DFT results

At the GGA-PBEsol level, a sheet of MoReS2Te2 (+2.4% uniaxial strain along a shortest lattice vector, other dimensions held) shows a mean distance to the nearest neighbour of 2.485 Å, a height between the outermost atoms of 3.549 Å, a shortest distance from Mo to its first shell of neighbours of 2.401 Å and a longest distance from Mo to its first shell of neighbours of 2.467 Å.
According to rVV10, trigonal PbSi₂CGe₂ in P3m1, no. 156 (+1.6% (0001) biaxial strain) has a density of states within about 0.2 eV of the Fermi level of 0.250 states/eV per atom, an energy relative to the unstrained cell of 4.813 meV/atom and a mean in-plane stress, positive in tension of 2.518 GPa.
At the PBE+D3(BJ) level, SnO in Pmn21 (remark: without LO-TO splitting) shows a top optical phonon of 463 cm-1.
At the GGA-PBE level, monoclinic TaNbC in Cm, no. 8 shows a density of states within about 0.4 eV of the Fermi level of 0.376 states/eV per atom and an energy relative to the Pm order of -0.779 meV/atom.
According to GGA-PBE, monoclinic W₄Hf₃Si₅ in Cm, no. 8 (-0.75% (001) biaxial strain) has a lattice constant a of 10.56 Å, a lattice constant b of 4.407 Å, a lattice constant c of 8.582 Å, a density of 11.74 g/cm³, a mean distance to the nearest neighbour of 2.537 Å and a shortest distance from Hf to its first shell of neighbours of 2.697 Å.
At the HSE06 hybrid DFT level, trigonal NaAsSeTe in P3m1, no. 156 (constrained to the NaSbSeTe lattice) shows a calculated smallest direct gap of 0.711 eV.
According to rev-vdW-DF2, monoclinic W₂Ta₂STe₇ in Cm, no. 8 has a density of 9.063 g/cm³, a mean distance to the nearest neighbour of 2.676 Å, a lattice constant a of 28.32 Å, a lattice constant b of 3.557 Å, a lattice constant c of 6.168 Å and a β of the conventional cell of 102.6 °.
At the vdW-DF-cx level, rhombohedral ZrTaNb₂N₄ in R3̄m, no. 166 shows a calculated band gap of 0.00 eV.
At the r2SCAN meta-GGA level, Cs2Rb2Fe3O5 in P-1 shows a largest spin moment on one atom of 3.570 μB.
According to PBE+D3(BJ), ReSSe in P-6m2 has an energy of formation of -0.23 eV/atom.
At the DFT-LDA level, Bi2FeAlO6 in R3 (+1.5% biaxial strain in the (0001) plane, other dimensions held) (remark: doubtful) shows a mean electron mass of 4.13 m_e.
According to MACE-MPA-0 (machine-learned potential), trigonal Sn₂CGe in P3m1, no. 156 has a lowest optical phonon at the zone centre (negative if imaginary) of 21.83 cm⁻¹.